EtI adsorbed on dried amorphous SiO2, with strained, exposed Si and 1.4 free OH per nm², coverage 0.69 per nm², intact
functional: ωB97M-V//r²SCAN+rVV10
remark: the same calculation in r2SCAN+rVV10 missed its lab check; one small patch, and a learned potential made the glass; the surface is metastable, as it has a lower form
adsorption energy (negative if bound): -0.67 eV

an extra Li atom in densified amorphous SiO2, charge +1, mean over cells
functional: HSE06 on r²SCAN geometries
remark: not checked against measurements; the glass is a bond-switching model
barrier to migrate 10 Å from its lowest site: 0.77 eV